Task: estimate the r2SCAN+rVV10 result for LiCu₂PSe₄ (#121) (remark: with most of the surface rearranged).
Answer: contribution of {001} to the surface area of the equilibrium crystal shape (ECS) 4.9 %

Task: estimate the r2SCAN+rVV10 result for AgMg₂AlTe₄ (#121).
Answer: contribution of {001} to the surface area of the equilibrium crystal shape (ECS) 3.9 %

Task: estimate the r2SCAN+rVV10 result for Rb₃Nb(O₂)₄ (#121).
Answer: contribution of {001} to the surface area of the equilibrium crystal shape (ECS) 6.7 %

Q: What does r2SCAN+rVV10 give for Cu₂HgSnTe₄ (#121)?
A: The contribution of {001} to the surface area of the equilibrium crystal shape (ECS) is 12.9 %.

Task: estimate the r2SCAN result for CaCu₂Ga₂ (#129).
Answer: contribution of {001} to the surface area of the equilibrium crystal shape (ECS) 0.8 %

Q: What does r2SCAN+rVV10 give for AgZn₂InPo₄ (#121)?
A: The contribution of {001} to the surface area of the equilibrium crystal shape (ECS) is 6.8 %.

Q: What does r2SCAN+rVV10 give for AgCd2AlSe4 (I-42m)?
A: The contribution of {001} to the surface area of the equilibrium crystal shape (ECS) is 6.9 %.

Q: What does r2SCAN+rVV10 give for In₂BiAs (#122)?
A: The contribution of {001} to the surface area of the equilibrium crystal shape (ECS) is 2 %.

Q: What does r2SCAN+rVV10 give for Ag2MgSiS4 (I-42m) (remark: with most of the surface rearranged)?
A: The contribution of {001} to the surface area of the equilibrium crystal shape (ECS) is 20 %.

Task: estimate the r2SCAN result for InSn₂Te₃ (#164) (face: (0 0 1)).
Answer: contribution of {001} to the surface area of the equilibrium crystal shape (ECS) 0.0 %

Task: estimate the r2SCAN+rVV10 result for CuCd₂InSe₄ (#121).
Answer: contribution of {001} to the surface area of the equilibrium crystal shape (ECS) 2.5 %

Task: estimate the r2SCAN+rVV10 result for In₂SbSe (#123).
Answer: contribution of {001} to the surface area of the equilibrium crystal shape (ECS) 13.9 %

Q: What does r2SCAN+rVV10 give for NbTe₄ (#124)?
A: The contribution of {001} to the surface area of the equilibrium crystal shape (ECS) is 1 %.

Task: estimate the r2SCAN result for anti-ThCr2Si2-type Gd₂BiO₂.
Answer: contribution of {001} to the surface area of the equilibrium crystal shape (ECS) 2.5 %

Q: What does r2SCAN give for W₃P (#121)?
A: The contribution of {001} to the surface area of the equilibrium crystal shape (ECS) is 0.4 %.

Task: estimate the r2SCAN result for Zr₄NbNi₄P₄ (#87).
Answer: contribution of {001} to the surface area of the equilibrium crystal shape (ECS) 3.8 %

Q: What does r2SCAN+rVV10 give for CuBe₂GaSe₄ (#121)?
A: The contribution of {001} to the surface area of the equilibrium crystal shape (ECS) is 0.4 %.

Q: What does r2SCAN give for anti-K2NiF4-type Ca₄Bi₂O?
A: The contribution of {001} to the surface area of the equilibrium crystal shape (ECS) is 42.1 %.

Q: What does r2SCAN give for Al₈Ge (#139)?
A: The contribution of {001} to the surface area of the equilibrium crystal shape (ECS) is 1.9 %.

Task: estimate the r2SCAN+rVV10 result for chalcopyrite CdSnSb₂.
Answer: contribution of {001} to the surface area of the equilibrium crystal shape (ECS) 0.0 %

Task: estimate the r2SCAN result for Si₃C (#115).
Answer: contribution of {001} to the surface area of the equilibrium crystal shape (ECS) 0.0 %

Task: estimate the r2SCAN+rVV10 result for In2SbP (P-4m2).
Answer: contribution of {001} to the surface area of the equilibrium crystal shape (ECS) 0.0 %

Task: estimate the r2SCAN result for Zr₂TaOs₅B₂ (#127).
Answer: contribution of {001} to the surface area of the equilibrium crystal shape (ECS) 0.0 %

Task: estimate the r2SCAN result for Nb₃Sb (#121).
Answer: contribution of {001} to the surface area of the equilibrium crystal shape (ECS) 3.5 %